Computed values

Q: What does HSE06 give for a-In-La-O (In:La = 5:1) containing an H_i defect (remark: a learned potential made the glass; not checked against measurements; leaves out levels buried in the valence band; some of its traps are shallow in r2SCAN, and may ionise in a larger cell)?
A: The SD of the filled KS defect eigenvalue over sites, q = -1, OH plus trapped electron pair is 0.32 eV.

Q: What does HSE06 give for a V_O filled by one H in amorphous In-Y-O, In:Y = 5:1 (remark: a learned potential made the glass; not checked against measurements; leaves out levels buried in the valence band; some of its traps are shallow in r2SCAN, and may ionise in a larger cell)?
A: The std. dev. over sites of the occupied defect KS level, charge -1 is 0.28 eV.

Task: estimate the HSE06 (relaxed in HSE06) result for a-In-Al-O (In:Al = 2:1) containing an H_i defect (remark: a learned potential made the glass; not checked against measurements; leaves out levels buried in the valence band; some of its traps are shallow in r2SCAN, and may ionise in a larger cell).
Answer: SD of the filled KS defect eigenvalue over sites, q = -1, OH plus trapped electron pair 0.30 eV

Q: What does HISS give for an O vacancy in amorphous In-Hf-Zn oxide (In:Hf:Zn = 3:1:2) (remark: a learned potential made the glass; leaves out levels buried in the valence band; some of its traps are shallow in r2SCAN, and may ionise in a larger cell)?
A: The std. dev. over sites of the occupied defect KS level, charge 0 is 0.56 eV.

Q: What does DD-PBE0 give for a-In-Sn-O (In:Sn = 9:1) containing an H_i defect (remark: a learned potential made the glass; not checked against measurements; leaves out levels buried in the valence band; some of its traps are shallow in r2SCAN, and may ionise in a larger cell)?
A: The SD of the filled KS defect eigenvalue over sites, q = -1, OH plus trapped electron pair is 0.47 eV.